Computed values

## AlRuSr$_{2}$O$_{6}$ (space group Fm-3m), +2% isotropic strain within the (001) plane
r²SCAN results
remark: not the ground state
net magnetic moment μ: 0.30 μ_B/atom

## Ti3Au2In (space group P4/mmm), at 4 GPa
r²SCAN results
remark: doubtful
net magnetic moment μ: 0.44 μ_B/atom

## TiFe2In (space group P4/mmm), spins up-down-up-down
r²SCAN results
net magnetic moment μ: 0.00 μ_B/atom

## Ni$_{2}$PtCo$_{3}$FeMn (space group P2/m)
PBEsol+SOC results
net magnetic moment μ: 1.45 μ_B/atom